First-principles data

CuIr in No. 123 by PBEsol (remark: without LO-TO splitting) -> top zone-centre optical mode 255 cm^-1